[rev-vdW-DF2] Ti2WGe2 (P4/mbm) (remark: without LO-TO splitting): highest phonon wavenumber at q = 0 (without LO–TO splitting) = 334 cm⁻¹
[TM] CaPdP (P6_3/mmc, No. 194), at the lattice parameters of SrPdP: N(E) within ~0.2 eV of E_F = 0.533 states/eV per atom
[r2SCAN+rVV10] Ge2O3 (R-3, No. 148): CBM effective mass = 1.20 m0
[r2SCAN+D3(BJ)] AsSe (P21/c), +1% uniaxial strain along [010]: theoretical bandgap energy = 1.4 eV [measured: unstrained AsSe (amorphous): optical gap 1.55 eV (298 K, glass; edge at 15% transmission, 0.178 cm thick (absorption about 8 cm-1), optical transmission)]
[PBEsol] TiWMn (I4mm, No. 107), (110)-plane biaxial strain: -1%: atomic volume = 14 A^3/atom
[HSE12s] dicobalt boride (Co2B) (I4/mcm, No. 140), [110] axis strained uniaxially by +0.5% (remark: doubtful: the cell isn't fully relaxed): theoretical bandgap energy = 0.0 eV [measured: unstrained Co2B (I4/mcm): band gap 0 eV (a metal, no gap)]
[SevenNet-l3i5 (machine-learned potential)] Pb2V3O8 (C2/m): bulk modulus K = 78 GPa
[DD-r2SCANH+SOC] AuNCO (Cmcm, No. 63): theoretical bandgap energy = 2.2 eV